First-principles data

the study of a defect (r2SCAN+rVV10, against HSE06's band edges) gives the Cd self-interstitial in ordered Hg₀.₇₅Cd₀.₂₅Te (P4̄3m, no. 215) a ΔHf of the defect at EF = E_VBM + Eg/2 in its most favorable growth limit of 0.61 eV and an interstitial E_f at EF = Eg/2 (elemental chemical potential) of -0.10 eV. the study of a defect (r2SCAN+rVV10, against HSE06's band edges, with one trapped carrier's self-interaction removed) gives a Ge-on-Bi substitution in Bi₂Sr₄O (I4mm, no. 107) a ΔHf of the defect at EF = E_VBM + Eg/2 in its most favorable growth limit of 0.28 eV. the study of a defect (r2SCAN+rVV10, against HSE06's band edges, with one trapped carrier's self-interaction removed) predicts that Zn on In's site in Ba4In2Te2Se5 (P4/mbm) has a ΔHf of the defect at EF = E_VBM + Eg/2 in its most favorable growth limit of -0.09 eV. the study of a defect (r2SCAN+rVV10, against HSE06's band edges, with one trapped carrier's self-interaction removed) gives Cs at an interstitial site in SnSCNF (Pnma, no. 62) a ΔHf of the defect at EF = E_VBM + Eg/2 in its most favorable growth limit of 2.38 eV and an interstitial E_f at EF = Eg/2 (elemental chemical potential) of -0.99 eV.